Simulation summary

Formula	Space group	Theory	Result
BiSbO3	R3m	HSE06	atomic volume 23 Å3/atom
CsVN2	Fd-3m	r2SCAN	theoretical density 4.89 g/cm³; E_coh 4.70 eV atom⁻¹